monoclinic Cr3Se4 [C2/m], (110) surface, 7.0 Å film by PBE → magnetic moment per atom 1.43 μB/atom
AuNi(001) slab [#12], 4.3 Å thin film by vdW-DF-C09 → magnetic moment per atom 0.29 μB/atom
Ga$_2$NiS$_4$ [#164], sheet, 2 monolayers by rev-vdW-DF2 (remark: doubtful: the smearing may have much effect on the result) → magnetic moment per atom 0.26 μB/atom
Ca2TiRuO6 [P4/mmm] by PBE → magnetic moment per atom 0.02 μB/atom
VMnO$_4$ [#31] by PBE → magnetic moment per atom 0.67 μB/atom
MoVTa$_2$O$_6$ [#146] by r2SCAN+rVV10 → magnetic moment per atom 0.30 μB/atom
Co$_2$Fe$_3$ [#139] by PBEsol → magnetic moment per atom 2.27 μB/atom
Ni$_4$SiGeO$_8$ [#216] by PW91 → magnetic moment per atom 0.57 μB/atom
Co$_2$Pd$_3$CrO$_6$ [#12] by r2SCAN → magnetic moment per atom 0.25 μB/atom
W, (111) film, thickness ~7 Å, Fe replacing the outermost W atoms by PBE → magnetic moment per atom 0.57 μB/atom
VNbO4 [I41md], (110) surface, 7.0 Å film by r2SCAN → magnetic moment per atom 0.33 μB/atom
Heusler Co2FeGe [Fm-3m], (110) surface, 4.0 Å film by LDA → magnetic moment per atom 1.23 μB/atom
tetragonal rutile VO$_2$(001) slab, 7.0 Å thin film by revPBE → magnetic moment per atom 0.20 μB/atom
CoFeB(010) slab [#57], 10.1 Å thin film by PBE → magnetic moment per atom 1.07 μB/atom
PtCoFe$_2$(001) slab [#63], 6.1 Å thin film by PBEsol → magnetic moment per atom 2.07 μB/atom
NiCoMn$_2$ [#123] by LDA → magnetic moment per atom 2.09 μB/atom